First-principles data

Compound	Symmetry	Theory	Volume [Å³/atom]
Er2CoAl3	P63/mmc	r²SCAN	18.3
AlAs3Ni12	P4/mmm	r²SCAN	11.1